When CoCuO4 (space group Cmmm) is calculated with MACE-MPA-0 (machine-learned potential) (remark: doubtful: the cell is unstable against strain in DFT), the arithmetic mean of the Voigt and Reuss shear moduli is 31.38 GPa, the E_VRH is 88.13 GPa, the VRH Poisson's ratio is 0.404, the longitudinal wave velocity of the polycrystalline aggregate is 6.001 km/s, the v_t (polycrystal) is 2.405 km/s and the elastic Debye temperature θ_D is 382.7 K.
When RuCoSi (space group P4/nmm) is calculated with PBEsol+SOC, the net magnetization is 0.16 μB per atom.
When Cs2NpCl6 (space group Fm-3m) is calculated with DFT (PBEsol), the mean atomic volume is 32.4 Å3/atom.
We ran DFT (PBEsol) on Sr2AuGa (space group Amm2) and found that its v_t (polycrystal) is 1.381 km/s and its elastic Debye temperature θ_D is 149.6 K.
When Sc6PtTe2 (space group P-62m) is calculated with WC (remark: doubtful: it includes the strain energy of another functional's geometry), the formation enthalpy is -0.91 eV atom⁻¹.
When Au2CdSiSe2Te2 (space group Fmm2) is calculated with HSE06 hybrid DFT, the computed VBM–CBM gap is 0.33 eV.
We ran rMS-RPBEl on ordered Cu5Al0.5In0.5 (space group P-62m) (+2% (0001) biaxial strain) and found that its average DOS within approximately ±0.4 eV of the Fermi level is 0.289 states/eV per atom.
When SrMg2Cu2 (space group I4/mmm) is calculated with HISS, the bulk modulus K is 40 GPa.
We ran DFT (PBEsol) on LiTcO4 (space group Cmcm) and found that its lowest zone-center optical phonon frequency (negative if imaginary) is 80.43 cm⁻¹, its relative permittivity ε_r (electronic contribution, averaged over directions) is 3.217, its strong-absorption edge at α = 10 × 10⁴ cm⁻¹ is 3.455 eV, its reflectance at 589 nm is 17.03 %, its RI at 589 nm is 2.405 and its extinction coefficient k at 589 nm is 0.000.
We ran r²SCAN+D3(BJ) on TiWS2Se2 (space group P-3m1) (on the lattice of NbWS2Se2) and found that its mean NN distance is 2.457 Å and its mean Ti-site bond distance (CN = 6) is 2.474 Å.
When CIN (space group Pmmn) is calculated with r²SCAN-L, the electron band mass is 1.21 m_0.
We ran PET-OMat-S (machine-learned potential) on chalcopyrite MgGeP2 ((001) plane strained biaxially by +3%, remaining dimensions unchanged) and found that its E_strain is 17.08 meV atom⁻¹ and its mean in-plane normal stress in the tension-positive convention is 3.793 GPa.